Calculated properties

[DFT (r2SCAN)] Mg4Zn3O7 in R-3m, rhombohedral, under biaxial strain of -1% in the (0001) plane: electron effective mass = 0.37 m₀